First-principles data

[r2SCAN ΔSCF on r2SCAN+rVV10 geometries] OH-terminated m-HfO2(001) (7.6 bridging OH nm⁻²), surface Hf atom (bonded to 6 O, and to N of the adsorbate; 1.1 Å below the adsorbate-free surface's top heavy atom) beside intact adsorbed HNMe2, coverage 0.95 per nm² (remark: its lab check passed, but had no case like this; less sure for a transition metal in a compound): XPS chemical shift of Hf 4f7/2 from the substrate component = -0.02 eV, initial-state contribution to the Hf 4f7/2 core-level shift relative to the substrate peak = -0.17 eV, final-state relaxation term in BE(Hf 4f7/2) − BE(substrate Hf 4f7/2) = 0.15 eV
[rev-vdW-DF2] (101)-oriented alpha-cristobalite SiO2 with 4.9 Q3 Si-OH surface sites per nm², band of the torsion of OH bonded to Si (mixed with the C-C stretch of CH3 bonded to C; one mode per cell) at the reacting site after the step O-HfCl3* + tBuOH → O-HfCl2(OtBu)* + HCl (earlier: HfCl4 binds at O-H and loses Cl as HCl), 1.6 nm² cell (remark: such values missed their lab check in r2SCAN+rVV10; the product may have lower forms): harmonic frequency = 790 cm⁻¹
[r2SCAN+rVV10] pristine Cu(111) surface, reaction AlMe2(OiPr) → AlMe(OiPr)* + Me* (dissociative adsorption), 0.88 nm² cell: ZPE correction to the activation barrier, relative to the adsorbed state = -0.02 eV, zero-point energy correction to the transition-state energy relative to the separated reactants = -0.04 eV, zero-point correction to E_ads before reaction = -0.01 eV, zero-point vibrational energy (ZPVE) correction to the reaction energy of the product relative to the separated reactants = -0.03 eV
[r2SCAN+rVV10//rev-vdW-DF2] surface decomposition of Al(CH3)F2* to Al(CH3)F* + F* on the Al termination of NiAl(100) (remark: this method puts whole depositions too far uphill): reaction energy with each species adsorbed separately = 0.20 eV
[DFT (r2SCAN)] molybdenum (Mo) (space group Im-3m), (100) cleavage through a layer of substitutional Mn on Mo sites, 2.52 Mn per nm² or 1 per 4 primitive cells of the plane, neutral cell, cut between atomic planes 1.58 Å apart, with Mn on the relaxed surface after cleaving (remark: r2SCAN probably overstates the clean faces' magnetism): workfunction (of the face with Mn) = 3.7 eV
[rev-vdW-DF2] the reaction CH3CH(CH2)NCCH3* → CH3C(CH2)NCCH3* + H* on Co/Si-terminated CoSi2(110): length of the breaking C-H bond in the transition state = 1.49 angstrom, imaginary frequency of the transition state (magnitude, rigid slab) = 611 cm⁻¹, net adsorbate charge at the transition state from Bader analysis = -1.90 e, ΔE_ZPE‡ for the forward reaction = -0.18 eV
[LAK on r2SCAN geometries] amorphous oxide of In and Ga in the atomic ratio 1:5, Ga atom (bonded to 4 O; 2.68 Å from the defect) at interstitial H (charge -1; as H on metal; nearest metals Ga at 1.5 Å, Ga at 2.7 Å, Ga at 2.9 Å, In at 3.2 Å and Ga at 3.3 Å) (remark: such values missed their lab check; a learned potential made the glass; usually not the lowest form at this charge; includes a lasting rearrangement of the glass): ⁷¹Ga quadrupole coupling constant (C_Q) = -21.5 MHz
[rev-vdW-DF2] parallel bilayer of ZnBr2 in the CdI2 structure on SnSe2, stacking AbC–AbC, sites lettered from the bottom, anions in capitals, strained to a common lattice (remark: not checked against measurements): VB edge position relative to E_vac on the upper side = -5.951 eV, vacuum-aligned CBM (top-side vacuum reference) = -5.277 eV
[BEEF-vdW on rescaled rev-vdW-DF2 geometries] interstitial oxygen under the surface of ferromagnetic cobalt(0001), the most weakly bound atom of an adsorbed layer of 4.2 O atoms/nm² (2 per cell), with the others left on the surface, most stable site up to 2.15 Å deep (remark: the same calculation in rev-vdW-DF2 missed its lab check on pure metals): ΔE vs. O(ads) = 2.41 eV
[optB88-vdW on rev-vdW-DF2 geometries] clean platinum (111) surface, ordered monolayer of the phosphonic acid C12H24F3O3P (R-PO(OH)2 → RPO3H* + ½ H2, R = 12,12,12-trifluorododecyl), 4.28 molecules per nm², 2 per cell (remark: not checked against measurements): per-molecule reaction energy ΔEr (from the uncoated surface and gaseous reactant, ΔEr < 0 favorable) = -2.32 eV
[DFT (r2SCAN)] β-trisilicon tetranitride, Al–C complex (Al_Si–C_N), in its lowest form at each charge (remark: the supercell may bias an open shell's anisotropy; not checked against measurements): biaxial strain coefficient of the formation energy ((001) plane, tensile strain positive) in charge state +1, Fermi energy at the valence-band maximum = -311 meV/%, lowest slope of formation energy vs. tensile strain among defect orientations, uniaxial stress along [100], charge +1, Fermi level at the valence band maximum = -133 meV/%, max. dE_f/dε over orientations (uniaxial stress ∥ [100], tensile ε > 0, q = +1, EF = E_VBM) = -51 meV/%
[LAK ΔSCF on r2SCAN geometries] amorphous oxide of In and Zn in the atomic ratio 2:1, O atom (of a hydroxyl; neighbours Zn at 2.02 Å (which has 4 O), Zn at 2.09 Å (4 O), In at 2.33 Å (6 O); H at 0.967 Å; 0.97 Å from the defect) at interstitial H (charge +1; as a hydroxyl; nearest metals Zn at 2.4 Å, Zn at 2.5 Å, Zn at 2.5 Å, In at 2.8 Å and Zn at 2.9 Å) (remark: a learned potential made the glass; without the cell's charged background, about 0.2 eV higher per unit of positive charge): O 1s core-level shift (CLS) from the mean O binding energy in the pristine film = 2.20 eV